Computed values

Pt interstitial inside the layer of free-standing monolayer 2H-MoS₂ | HSE06 (remark: the same atoms are lower as another defect; a hybrid suits the metal reservoir poorly; not checked against measurements) | E^f[D^0] with fcc Pt as the Pt reservoir: 7.16 eV